Calculated properties

According to RPBE on rescaled r²SCAN geometries, He trapped at a vacancy of Si in CoSi2 (Fm-3m) (He with 7 Si and 6 Co neighbors) (remark: not checked against measurements; a site further from the vacancy may bind it more) has a ZPE-uncorrected E_bind(He_i–vacancy) with attraction taken as positive of 0.02 eV and an E_b(He–vacancy) for interstitial He (positive = bound, incl. r²SCAN ZPE) of 0.03 eV. At the r²SCAN-D4/SMD//B3LYP-D4 level, the aqueous cleavage of the Si-F bond of Si(SiH3)3-F (a cluster model of silicon after a halogen's etch) by HO2⁻ (keeping its O-O bond) (3 added explicit waters, c(etchant) = 1 mol/L, along the associative path) (remark: this method missed its lab check; another of the molecules may react from a side branch more easily) shows an activation free energy at 25 °C (largest rise from the reactants or any earlier minimum) of 34.4 kJ/mol and a log10 k (Eyring, per bond, k in s⁻¹, 25 °C, 1 M etchant) of 6.8.